Simulation summary

Co substituting for Ru at the Σ7 (321)[-111] symmetric tilt grain boundary in CsCl-type RuAl, substituting for Ru 2.2 Å from the boundary plane, one solute atom per 1.00 nm² by DFT (r2SCAN) (remark: not checked against measurements) -> E_seg vs. substitutional solute in bulk RuAl (E_seg < 0: segregation favored) -0.10 eV